{"formula": "SnS", "case": "sheet, on the lattice of SnSe", "xc": "PBEsol", "remark": "doubtful", "hole effective mass m_h* harmonically averaged over directions [m_0]": 0.261}